## LaAg₂Zn in R3̄m, rhombohedral
optPBE-vdW results
calculated band-gap energy: 0.00 eV